When trigonal ZnPbSeTe in P3m1, trigonal is calculated with HSE06, the calculated smallest valence-to-conduction band gap at the same k-point is 1.569 eV and the hole effective mass mh* harmonically averaged over directions is 0.373 m_0.
When cubic MgCoIrSn in F-43m, cubic is calculated with LDA, the magnetic moment per atom is 0.03 Bohr magnetons per atom.
When monoclinic YIn₄ in P2₁/m, monoclinic is calculated with HSE06, the mean density of states in a window of roughly ±0.2 eV centred on EF is 0.360 states/eV per atom.
When orthorhombic RuCrSb₂ in Pmc2₁, orthorhombic (spins up-up-down-down) is calculated with WC, the mean density of states in a window of roughly ±0.4 eV centred on EF is 0.717 states/eV per atom and the largest local spin magnetic moment μ_spin is 2.503 Bohr magnetons.
When rhombohedral Mg₂ZrGeO₆ in R3, rhombohedral is calculated with rigid-ion Morse (force field), the frequency of the lowest Γ-point optical mode (negative values denote imaginary frequencies) is 200.2 cm-1.
When tetragonal Ta₂V in I4/mmm, tetragonal is calculated with HSE06, the bulk elastic modulus is 202 GPa.
When tetragonal Ti₃MnPd₄ in P4/mmm, tetragonal (-2.4% biaxial strain in the (001) plane, other dimensions held) is calculated with PBEsol, the calculated band-gap energy is 0.00 eV.
When Sm4SbSe3 in I4/mmm (-3% biaxial strain in the (001) plane) is calculated with HSE06, the calculated band-gap energy is 0.00 eV.
When tetragonal SnHgSe₂ in I-42d, tetragonal is calculated with HSE06, the enthalpy of formation is -0.19 eV per atom.
When orthorhombic ordered VS₀.₅Se₁.₅ in Pmn2₁, orthorhombic is calculated with HSE06, the largest local spin magnetic moment μ_spin is 1.447 Bohr magnetons.
We ran SevenNet-0 (machine-learned potential) on cubic Hf₄BC₃ in Pm-3m, cubic and found that its polycrystalline longitudinal sound velocity is 5.938 km/s, its polycrystalline transverse sound velocity is 3.416 km/s and its Debye temperature ΘD from the average sound velocity is 480.8 K.
We ran PBEsol on KNaAl2Ge2 in P4mm (at 2 GPa) and found that its V/N is 22.0 Å³ per atom.